{"compound": "m-hafnium(IV) oxide", "system": "lutetium-vacancy pair (LuHf–VO), lowest-energy structure taken separately for each charge", "method": "DD-r2SCAN", "remark": "not checked against measurements", "lowest of the three principal elastic dipole components, charge -1, Fermi level pinned to the VBM (positive = lattice dilation) [eV]": 2.5, "elastic dipole tensor, middle principal component, q = -1, EF at VBM, positive if the defect expands the lattice [eV]": 4.5, "highest elastic dipole principal value for the defect with charge -1, Fermi level at the top of the valence band (expansion positive) [eV]": 9.3}
{"compound": "a-InGaO (In:Ga = 1:2)", "system": "Ga atom (bonded to 4 O; 3.12 Å from the defect) at an O vacancy holding one H (charge -1; as H on metal; the missing O was bonded to 2 In and 1 Ga; nearest metals In at 1.6 Å, Ga at 1.8 Å, In at 2.5 Å, Ga at 3.1 Å and Ga at 3.3 Å)", "method": "HSE06 on r2SCAN geometries", "remark": "such values missed their lab check; a learned potential made the glass; metals trap two of the electrons, and in HSE06 such forms are almost never as stable as charge +1", "nuclear quadrupole coupling constant C_Q of ⁷¹Ga [MHz]": 23.3}
{"compound": "Ge4Se3S", "space_group": "P-1", "system": "interstitial Na, an ordered alloy", "method": "HSE06 hybrid DFT", "Na–S nearest-neighbour bond length for charge +1 [angstrom]": 2.51}
{"compound": "amorphous Ga-Zn oxide (Ga:Zn = 1:5)", "system": "O atom (neighbours Zn at 1.80 Å (which has 3 O), Ga at 1.91 Å (4 O), Zn at 2.08 Å (4 O); 2.21 Å from the defect) at an O vacancy (charge +2; the missing O was bonded to 1 Ga and 3 Zn; nearest metals Ga at 2.0 Å, Zn at 2.1 Å, Zn at 2.6 Å, Zn at 2.7 Å and Ga at 3.2 Å)", "method": "r2SCAN with half a core hole", "remark": "such values missed their lab check; a learned potential made the glass", "O K-edge onset energy relative to that of the same atom in the defect-free cell [eV]": -0.12, "shift in the center of gravity of the O K-edge absorption relative to the same atom without the defect [eV]": 0.06}
{"compound": "the reaction CH3C(CH)OH* → CH3C(CH)O* + H* on Al-terminated NiAl(100)", "method": "rev-vdW-DF2", "O-H separation at the saddle point for the dissociating bond [angstrom]": 1.23, "magnitude of the imaginary vibrational wavenumber at the saddle point, slab kept rigid [cm⁻¹]": 1280, "Bader charge on the adsorbate in the transition state (net) [e]": -1.41, "ΔE_ZPE‡ for the forward reaction [eV]": -0.17}
{"compound": "diamond (carbon)", "system": "substitutional silver atom (AgC), total spin moment of 1 μB in the +2 charge state and 2 μB in the +1 charge state", "method": "DD-r2SCAN", "remark": "the spin is unsure", "ε(2+/1+) − Ev [eV]": 0.47, "Ec − ε(2+/1+) [eV]": 5.12}
{"compound": "AlN(0001) with 3/4 ML of F (1 ML = one per top-layer Al atom)", "system": "N atom (bonded to 3 H, and to Al of the surface; donating 3 H bonds to F) of intact adsorbed NH3, surface coverage 1.00 nm⁻²", "method": "HSE06 ΔSCF on r2SCAN+rVV10 geometries", "remark": "not checked against measurements; the slab has an unscreened polarization field; a bond of the surface opens", "ΔEB(N 1s) relative to N bound to 3 H in NH3(g) [eV]": 1.01}
{"compound": "unsupported (110) slab of rutile TiO2 (space group P42/mnm) containing 6 cation layers", "system": "2×1 lateral cell (38 Å²), no adsorbates, 2 substitutional Ga at Ti sites and 1 V_O, dopants in the subsurface cation layer", "method": "r2SCAN+rVV10", "remark": "not checked against measurements", "solution energy (taking up β-Ga2O3 and giving off rutile TiO2) [eV per Ga]": 0.974, "doping-induced change in the vacuum level difference (dopant-side surface minus opposite surface) [eV]": 0.41}